DFT results

SnGeO3 [R-3]
functional: r²SCAN+rVV10
formation energy per atom: -1.72 eV atom⁻¹

YCoB₄ [Pbam]
functional: r²SCAN
formation energy per atom: -0.60 eV atom⁻¹

Ca₂GaAlO₅ [Ima2]
functional: r²SCAN
formation energy per atom: -2.96 eV atom⁻¹

BaSr₃Zn₄Sn₁₉ [R3m]
functional: r²SCAN+rVV10
formation energy per atom: -0.25 eV atom⁻¹